Calculated properties

[r²SCAN] Pd in Fm-3m: spin moment of Pd = 0.44 μB